First-principles data

| Formula | Symmetry | Case | Functional | Remark | a_iso(²⁷Al) [MHz] | ²⁷Al dipolar hyperfine coupling b (A∥ = a_iso + 2b) [MHz] |
|---|---|---|---|---|---|---|
| wurtzite aluminium nitride | P6_3mc, No. 186 | nearest-neighbor N_i–Hf_Al pair, charge +1, spin 1/2, about C1 symmetry, nucleus: Al with 4 N at 1.85 to 1.87 Å, 2.75 Å from the atom with the most spin | r2SCAN on HSE06 geometries | the isotropic part lacks core polarization | 58.7 | 7.15 |